r2SCAN+D3(BJ) predicts that a sheet of SnZnTe2 (two layers, parallel, Te over a hollow) (remark: doubtful) has a CBM depth below vacuum of 5.59 eV.
PBE+D3(BJ) predicts that a sheet of GaTlSeTe (bilayer, one layer rotated by 180°, Te at the hollow site) has a lattice constant a of 4.080 Å, a ⟨d_NN⟩ of 2.659 Å, a thickness d from the bottommost to the topmost atom of 13.46 Å and a spacing d between monolayer centers in the bilayer of 8.179 Å.
r²SCAN predicts that delafossite AgScO2 [R-3m] has a m_e* of 0.59 mₑ.
PBEsol gives MoCr [Cmmm] (1/1 SL) a D(E) averaged from about 0.4 eV below to about 0.4 eV above E_F of 0.815 states/eV per atom, a direction-averaged ω_p of 7.527 eV and a direction-averaged resistivity scaling figure of merit (ρ_0λ) of 5.773 10⁻¹⁶ Ω m².
LDA predicts that BiAuNCl [R3m] has a D(E) averaged from about 0.4 eV below to about 0.4 eV above E_F of 0.615 states/eV per atom.
r²SCAN predicts that TaNbCN [Pmm2] (1 + 1 superlattice) has an average distance from C to its 6 nearest neighbors of 2.236 Å.
MACE-MPA-0 (machine-learned potential) predicts that NiAuMg2 [P4/mmm] has a G_VRH of 31.31 GPa, a VRH Young's modulus of 83.25 GPa, a c11 of 135.7 GPa, a c12 of 27.66 GPa, a c13 of 76.82 GPa and a c33 of 100.9 GPa.
PBE predicts that ZnMgCd2SeTe3 [Pm] (1/1 SL) has a formation enthalpy of -0.61 eV atom⁻¹.
PBE+D3 gives a sheet of InAuSe2 (bilayer, one layer rotated by 180°, Au directly above In) a calculated band gap E_g of 0.00 eV.
PBE gives PtCoFe [I4mm] a magnetic moment of 1.59 μ_B/atom.
r²SCAN gives Fe2SeTe [P-6m2] (remark: doubtful: it includes the strain energy of another functional's geometry) a formation enthalpy of 0.04 eV atom⁻¹.
PET-OMat-S (machine-learned potential) gives Cr2VNbTi2N6 [P-3m1] (2/2 SL) a c44 of 150.7 GPa, a Poisson's ratio (Hill) of 0.289, an aggregate compressional wave velocity V_P of 8.236 km s⁻¹, a speed of sound (shear waves, polycrystal) of 4.486 km s⁻¹ and an elastic-constant Debye temperature T_D of 705.2 K.
LDA gives a sheet of NbOS (bilayer, one layer rotated by 180°, O directly above S) a calculated band gap E_g of 0.00 eV.
r²SCAN predicts that NbC [P-6m2] has a calculated band gap E_g of 0.00 eV. When NbC (NaCl type, Fm-3m) is measured, the band gap is 0 eV (a metal, no gap).
PET-MAD-S 1.6 (machine-learned potential) predicts that cubic BaCl2 [Fm-3m] has an aggregate compressional wave velocity V_P of 3.695 km s⁻¹, a speed of sound (shear waves, polycrystal) of 1.888 km s⁻¹ and an elastic-constant Debye temperature T_D of 196.4 K.
PBE+D3(BJ) gives MoNbSe2S2 [Cm] (1/1 SL) a formation enthalpy of -0.92 eV atom⁻¹.
HSE06@PBE gives a sheet of MoSe2 (bilayer, one layer rotated by 180°, Se at the hollow site) an ionisation energy of 5.33 eV.
MACE-MPA-0+D3(BJ) (machine-learned potential) gives a sheet of GaSe (2L, θ = 180°, Se atop Se) an interlayer binding energy of the bilayer of 0.168 J/m².
HSEsol predicts that a sheet of SbGaSe2S (2L, parallel orientation, Se eclipsing Se) (remark: doubtful) has a CBM depth below vacuum of 4.76 eV.
LDA (VWN) gives NiCuPt2Co2 [Pmm2] (1/1 SL) a magnetic moment of 0.81 μ_B/atom.
PBE0@PBE gives SnGeSTe [P4mm] a calculated band gap E_g of 0.71 eV.
PBE gives chalcopyrite MgGeAs2 a m_e* of 0.06 mₑ.
PBE gives Zn2Mg2SSe2Te [Fmm2] (1/1 SL) a formation enthalpy of -0.90 eV atom⁻¹.
MS2 predicts that NbTaPSbS2 [Cm] (1/1 SL) (remark: doubtful: the average over energy may be far from the value at the Fermi level itself, and can even change the other way) has a D(E) averaged from about 0.4 eV below to about 0.4 eV above E_F of 0.377 states/eV per atom.